Calculated properties

amorphous InGaZnO4, O atom (bonded to 2 In and 1 Ga at 1.81 to 2.32 Å), defect-free, quenched sample 5 by r2SCAN with semicore states (remark: such values missed their lab check; a learned potential made the glass) => nuclear quadrupole coupling constant C_Q of ¹⁷O -4.79 MHz